Y2ScAlS6 (R3) by r2SCAN meta-GGA → valence-band separation E_v1 − E_v2 0.08 eV
Fr2KLuI6 (Fm-3m) by r²SCAN+rVV10 → valence-band separation E_v1 − E_v2 0.00 eV
GeSeBr (C2/m) by r²SCAN+rVV10 → valence-band separation E_v1 − E_v2 0.71 eV
CsPmGeBr6 (P312) by r²SCAN+rVV10 → valence-band separation E_v1 − E_v2 0.95 eV
K2TlCdF5 (Immm) by r2SCAN meta-GGA → valence-band separation E_v1 − E_v2 0.11 eV
ZnIn2Te2S2 (C2) by r²SCAN+rVV10 → valence-band separation E_v1 − E_v2 0.46 eV
C14H11NO2S (P-1) by r²SCAN+rVV10 → valence-band separation E_v1 − E_v2 0.00 eV
Cs2LiPaSe4 (P2/m) by r²SCAN+rVV10 → valence-band separation E_v1 − E_v2 0.21 eV
Ra2CdMoO6 (Fm-3m) by r2SCAN meta-GGA → valence-band separation E_v1 − E_v2 0.00 eV
K4CdBr6 (R-3c) by r²SCAN+rVV10 → valence-band separation E_v1 − E_v2 0.00 eV
Ir3Si5 (P2_1/c) by r2SCAN meta-GGA → valence-band separation E_v1 − E_v2 0.00 eV
NaAtO3 (Pnma) by r2SCAN meta-GGA → valence-band separation E_v1 − E_v2 0.03 eV